First-principles data

ωB97X-D3(BJ) run on the reactant complex of the gas-phase oxidative addition Pt(CH3)2(CO) + CH3OH → PtH(CH3O)(CH3)2(CO), singlet finished: r(O–H) of the scissile bond = 0.97 Å, oxygen-hydrogen bond order from Mayer analysis for the bond that the reaction breaks = 0.95, Pt–O separation for the bond created by the reaction = 2.25 Å, Mayer bond order for the platinum–oxygen bond established in the course of the reaction = 0.21, Pt–H separation for the bond created by the reaction = 2.63 Å, Mayer bond order for the platinum–hydrogen bond established in the course of the reaction = 0.00